First-principles data

| Compound | Case | Theory | Remark | Result |
|---|---|---|---|---|
| bare β-Si3N4(0001) | Ta atom (in C10H29N5Ta; bonded to 5 N, and to N of the surface) of reacted Ta(NMe2)5 (split into C8H23N4Ta (on N and Si), H (on N) and C2H6N (on Si)), coverage 0.67 per nm² | r²SCAN ΔSCF on r²SCAN+rVV10 geometries | not checked against measurements; the surface is metastable, as it has a lower form; other products may be lower; less sure for a transition metal in a compound | Ta 4f7/2 CLS relative to Ta with 5 N neighbors in gaseous Ta(N(CH3)2)5 1.97 eV; initial-state part of the Ta 4f7/2 shift (relative to Ta bonded to 5 N in gaseous Ta(NMe2)5) 3.15 eV; final-state (screening) part of the Ta 4f7/2 shift (relative to Ta bonded to 5 N in gaseous Ta(NMe2)5) -1.18 eV |
| TaN(100) (cubic, clean, distorted) | surface Ta atom (bonded to 4 N, and to O and C of the adsorbate; 0.5 Å below the adsorbate-free surface's top heavy atom; one of 2 alike) beside intact adsorbed CO2, at a coverage of 0.65/nm² | PBEsol ΔSCF on r²SCAN+rVV10 geometries | its lab check passed, but had no case like this; the thin slab distorts; the surface is metastable, as it has a lower form; the slab is probably too thin, so it may be 0.4 eV off; a bond of the surface opens | Ta 4f7/2 relative binding energy (substrate line set to zero) -0.25 eV |
| hydroxylated hexagonal La2O3(0001), with 10.0 OH per nm² | Ta atom (in C6H19N3OTa; bonded to 3 N and O, and to 2 O of the surface) of the adsorbed product of the step O-Ta(NMe2)4* + H2O → O-Ta(NMe2)3(OH)* + HNMe2 (earlier: Ta(NMe2)5 binds at O-H and loses NMe2 as HNMe2), coverage 0.83 per nm² | r²SCAN ΔSCF on r²SCAN+rVV10 geometries | not checked against measurements; one of several forms of this termination; the surface is metastable, as it has a lower form; the product may have lower forms; a little less sure, as it converged slowly; less sure for a transition metal in a compound | Ta 4f7/2 CLS relative to Ta with 5 N neighbors in gaseous Ta(N(CH3)2)5 -0.87 eV; final-state (screening) part of the Ta 4f7/2 shift (relative to Ta bonded to 5 N in gaseous Ta(NMe2)5) -0.69 eV |
| α-cristobalite-type SiO2(101) with a surface fluorine concentration of 4.9 × 10¹⁸ atoms m⁻² | Ta atom (bonded to 5 Cl, and to F of the surface) of intact adsorbed TaCl5, at a coverage of 0.61/nm² | r²SCAN ΔSCF on r²SCAN+rVV10 geometries | not checked against measurements; less sure for a transition metal in a compound | EB(Ta 4f7/2) − EB(Ta 4f7/2 of Ta bonded to 5 Cl in gas-phase TaCl5) -0.53 eV; Ta 4f7/2 CLS in the initial-state approximation, relative to Ta bonded to 5 Cl in an isolated TaCl5 molecule 0.09 eV; final-state effect on the Ta 4f7/2 core-electron binding energy shift from Ta bonded to 5 Cl in gaseous TaCl5 -0.62 eV |
| Si(100)-(2×1), with one F on each dimer atom | Ta atom (bonded to 5 Cl, and to F of the surface) of intact adsorbed TaCl5, coverage 0.85 per nm² | r²SCAN ΔSCF on r²SCAN+rVV10 geometries | not checked against measurements; less sure, as electrons probably drifted into a level that the hole pulls down; less sure for a transition metal in a compound | EB(Ta 4f7/2) − EB(Ta 4f7/2 of Ta bonded to 5 Cl in gas-phase TaCl5) -1.13 eV; final-state effect on the Ta 4f7/2 core-electron binding energy shift from Ta bonded to 5 Cl in gaseous TaCl5 -1.80 eV |
| amorphous Ta2O5 with 4.7 OH per nm² | surface Ta atom (bonded to 6 O; 3.8 Å below the adsorbate-free surface's top heavy atom) beside intact adsorbed HfCl4, coverage 0.79 per nm² | PBEsol ΔSCF on r²SCAN+rVV10 geometries | its lab check passed, but had no case like this; one small patch, and a learned potential made the glass; the surface is metastable, as it has a lower form; less sure for a transition metal in a compound | Ta 4f7/2 relative binding energy (substrate line set to zero) -0.11 eV |